CoSi (cobalt monosilicide) [#71], +2.25% shear strain between [010] and [001] | GFN1-xTB (tight binding) | lowest optical phonon at the zone centre (negative if imaginary) 138.0 cm⁻¹
Sc2HfS4 [Cmmm] | MACE-MPA-0 (machine-learned potential) | formation energy -1.82 eV/atom
CaHgCl2 [R-3m], +3.38% shear strain between [0001] and [11-20] | r2SCAN+SOC | energy relative to the unstrained cell 0.240 meV/atom | shear stress 0.069 GPa
FeMo$_5$Ge$_2$ [#115] | DFT-PBEsol | volume 14.3 Å³/atom
Ag$_2$HgPbS$_2$Te$_2$ [#42] | DFT-PBEsol | volume 28.9 Å³/atom
CaCd$_2$In [#225], on the lattice of CaAg2In | DFT-r2SCAN | mean distance to the nearest neighbour 3.035 Å | mean distance from the Cd site to its 8 nearest neighbours 3.035 Å
MgAu$_2$SiTe$_4$ [#121] | DFT-r2SCAN | volume 30.6 Å³/atom
Pb$_2$ClF$_5$ [#107] | vdW-DF3-opt2 | electron effective mass 0.53 m_e
Cu$_2$In$_2$S$_3$Te [#5], +2.4% shear strain between [100] and [010] | DFT-r2SCAN (remark: without LO-TO splitting) | highest zone-center phonon 304 cm-1
Zn$_4$GaSn [#47] | DFT-HSE06 | theoretical band gap 0.00 eV
Cu$_4$Si [#87], +1.5% uniaxial strain along [001] | PET-MAD-S 1.6 (machine-learned potential) (remark: without LO-TO splitting) | highest zone-center phonon 278 cm-1
V$_3$WSi$_2$C$_2$ [#156] | DFT-PBEsol | lowest optical phonon at the zone centre (negative if imaginary) 109.0 cm⁻¹ | resistivity from phonons at 300 K (in the basal plane) 30.76 μΩ cm | electron-phonon coupling constant λ 0.599 | electrons' mean free path at 300 K 3.822 nm